Calculations on Pt₂Ni₂AgRu₃ (P1, No. 1) with SG4 (remark: doubtful: the average over energy may be far from the value at the Fermi level itself, and can even change the other way) yield a density of states within about 0.4 eV of the Fermi level of 1.372 states/eV per atom.
With rVV10, we obtain for ordered HfSe₁.₇₅Te₀.₂₅ (P3m1, No. 156) (-1.5% biaxial strain in the (0001) plane) a density of states within about 0.4 eV of the Fermi level of 0.188 states/eV per atom, an energy relative to the unstrained cell of 4.644 meV/atom and a mean in-plane stress, positive in tension of -1.812 GPa.
Calculations on Zn4Ag4Bi3Sb (I4mm) with PBEsol yield a density of states within about 0.4 eV of the Fermi level of 0.359 states/eV per atom.
With optB88-vdW, we obtain for ordered Ta₀.₂₅Nb₀.₇₅S₂ (Imm2, No. 44) (at 4.5 GPa) a density of states within about 0.4 eV of the Fermi level of 0.683 states/eV per atom.
With PBEsol, we obtain for ordered Sn₀.₅Ge₀.₅Pb₂ (P3̄m1, No. 164) (at 2 GPa) a density of states within about 0.4 eV of the Fermi level of 0.277 states/eV per atom.
Calculations on NdRh6Ge4 (P-6m2) (at 8 GPa) with r²SCAN yield a density of states within about 0.4 eV of the Fermi level of 0.375 states/eV per atom.
With r2SCAN+D3(BJ), we obtain for ZrI₂ (R3̄, No. 148) a density of states within about 0.4 eV of the Fermi level of 0.683 states/eV per atom and an energy relative to the R3m structure of 63.27 meV/atom.
With HSE06, we obtain for Y₅Zr₃N₈ (R3̄m, No. 166) a density of states within about 0.4 eV of the Fermi level of 0.187 states/eV per atom.
Calculations on Mn₁₃CoIr₂ (P4/mmm, No. 123) with vdW-DF2 (remark: doubtful) yield a density of states within about 0.4 eV of the Fermi level of 1.486 states/eV per atom, a spin polarisation near the Fermi level of 5.11 % and a largest spin moment on one atom of 1.096 μB.
Calculations on VNbTaO₆ (P4₂nm, No. 102) (no spin) with AM05 yield a density of states within about 0.4 eV of the Fermi level of 0.503 states/eV per atom.
With r2SCAN+D3(BJ), we obtain for V2TiReS8 (Pmm2) a density of states within about 0.4 eV of the Fermi level of 0.198 states/eV per atom, a spin polarisation near the Fermi level of 51.46 %, a shear modulus (Hill average) of 34.16 GPa, a Young's modulus (Hill average) of 85.07 GPa, a largest spin moment on one atom of 0.904 μB and a Poisson's ratio (Hill average) of 0.245.
With PBEsol, we obtain for Hf2FeNi9 (P4/mmm) a density of states within about 0.4 eV of the Fermi level of 0.529 states/eV per atom, a spin polarisation near the Fermi level of -22.18 % and a largest spin moment on one atom of 3.052 μB.
With SOGGA, we obtain for Ti₃Pd₁₃ (P6̄m2, No. 187) (on the lattice of Ti3Ni13) a density of states within about 0.4 eV of the Fermi level of 0.644 states/eV per atom.
With PBEsol, we obtain for LaY₃Si₄ (Pm, No. 6) (Amm2 order with 39% unlike pairs) a density of states within about 0.4 eV of the Fermi level of 0.592 states/eV per atom.
With r2SCAN+rVV10, we obtain for In₃B₃N₄P₂ (P3m1, No. 156) a density of states within about 0.4 eV of the Fermi level of 0.118 states/eV per atom.
Calculations on Y₃PS₂ (C2/c, No. 15) with optB88-vdW yield a density of states within about 0.4 eV of the Fermi level of 0.370 states/eV per atom.